Simulation summary

Calculations on the ionization of [Co(C2H6O7P2)(H2O)4] in water to its conjugate base [Co(C2H5O7P2)(H2O)4]⁻ and H⁺ (ligand, in any protonation state: 1-hydroxyethane-1,1-diphosphonate) with ωB97M-V/SMD//B3LYP-D4 with 12 explicit outer waters (remark: this method missed its lab check; the method's mean absolute error on like measurements is 1.6 log units) yield a pK_a at 25 °C of 4.6 and a standard reaction free energy ΔG° at 25 °C of 26.0 kJ mol⁻¹.